Simulation summary

amorphous Ga-Zn oxide (Ga:Zn = 1:2), Zn atom (neighbours O at 1.96, 2.06, 2.09 and 2.23 Å; nearest metal Zn at 2.72 Å; 5.21 Å from the defect) at an O vacancy holding one H (charge 0; as H on metal; the missing O was bonded to 2 Ga and 1 Zn; nearest metals Zn at 1.6 Å, Ga at 2.0 Å, Ga at 2.6 Å, Ga at 3.2 Å and Zn at 3.2 Å); HSE06 on r2SCAN geometries (remark: not checked against measurements; a learned potential made the glass; it may ionize in a larger cell; the isotropic part lacks core polarization; this form is never the stable one in HSE06); contact hyperfine coupling to the Zn-67 nucleus: 155 MHz; principal ⁶⁷Zn hyperfine coupling constant of smallest magnitude: 144 MHz; principal value of A(⁶⁷Zn) with the second-largest magnitude: 147 MHz; principal ⁶⁷Zn HFCC (largest in magnitude): 173 MHz
amorphous GaZnO_x (Ga/Zn = 2/1), Zn atom (neighbours O at 1.91, 2.00 and 2.02 Å; nearest metal Ga at 2.70 Å; 3.17 Å from the defect) at an O vacancy holding one H (charge 0; as H on metal; the missing O was bonded to 2 Ga and 1 Zn; nearest metals Ga at 1.8 Å, Zn at 2.0 Å, Ga at 2.4 Å, Ga at 2.6 Å and Zn at 3.2 Å); HSE06 on r2SCAN geometries (remark: not checked against measurements; a learned potential made the glass; it may ionize in a larger cell; the isotropic part lacks core polarization; this form is never the stable one in HSE06); contact hyperfine coupling to the Zn-67 nucleus: 161 MHz; principal ⁶⁷Zn hyperfine coupling constant of smallest magnitude: 150 MHz; principal value of A(⁶⁷Zn) with the second-largest magnitude: 154 MHz; principal ⁶⁷Zn HFCC (largest in magnitude): 179 MHz